r2SCAN meta-GGA run on HfTiFe2 in P4/mmm finished: total magnetic moment per atom = 0.00 μ_B/atom
r2SCAN+rVV10 run on EuMg5Bi2Sb2 in P-3m1 finished: total magnetic moment per atom = 0.70 μ_B/atom
r2SCAN meta-GGA run on Ba8Mg2In in C2/m finished: total magnetic moment per atom = 0.25 μ_B/atom
r2SCAN+U run on Sr4Y2Fe6O15 in Fmm2 finished: total magnetic moment per atom = 0.00 μ_B/atom